First-principles data

Calculations on Cu$_2$AlBSe$_4$ in I$\bar{4}$ with DFT-LDA yield an average volume per atom of 18.4 Å³/atom. With PBE+D3(BJ), we obtain for In$_3$Sb$_3$SeTe$_5$S$_3$ in Cm an average volume per atom of 27.5 Å³/atom.